Within DFT (r2SCAN), CsCuMoS4 in F-43m, cubic is found to have an average electron effective mass of 1.09 mₑ.